First-principles data

Formula & Case & Functional & Remark & Result \\
\hline
reaction Mo(CH2CHCH2)Cp(CO)2* → MoCp(CO)2* + CH2CHCH2* on Mo(110) precovered with 1.1 (Cp) per nm² & 1.75 nm² cell & RPBE//rev-vdW-DF2 & the saddle has no imaginary mode on a rigid slab & transition-state energy referenced to the vapour-phase reactant -2.13 eV \\
peroxo defect of charge +2 arising from hole self-trapping in noncrystalline In-Zn oxide (In:Zn molar ratio 2:1) & charge +2, as a peroxide ion, with O bonded to Zn at 1.99 Å, Zn at 2.07 Å, and O bonded to In at 2.12 Å, In at 2.21 Å & r²SCAN & a learned potential made the glass; the holes would rather be in the valence band & oxygen–oxygen bond length 1.490 Å; largest harmonic vibrational wavenumber with only the defect atoms free to move 846 cm-1; ⟨q_Bader⟩ of those O atoms -0.70 e \\
gaseous LaC12H42N3Si6 in the saturated vapor over solid La2(C4H14NSi2)6 (C4H14NSi2 has SMILES C[SiH](C)[N-][SiH](C)C) & molecular crystal, space group P-1, 2 formula units per primitive cell & PBE0-D4//rev-vdW-DF2 & the same calculation in rev-vdW-DF2 missed its lab check on differences between like compounds; melting and decomposition are ignored; this method overstates metal-organics' vapor pressures, on average over tenfold & equilibrium mole fraction at the temperature corresponding to a vapor pressure of 1 mmHg 1 \\
an isolated pair of neutral Ar and In atoms & lowest electronic state found, relative to the separate atoms & scalar-relativistic ωB97M-V & not checked against measurements & interatomic potential energy U(r) at r = 2 Å 3.891 eV; interatomic potential energy U(r) at r = 2.2 Å 1.981 eV; interatomic potential energy U(r) at r = 2.4 Å 1.005 eV; interatomic potential energy U(r) at r = 2.6 Å 0.496 eV; interatomic potential energy U(r) at r = 2.8 Å 0.229 eV; interatomic potential energy U(r) at r = 3 Å 0.091 eV \\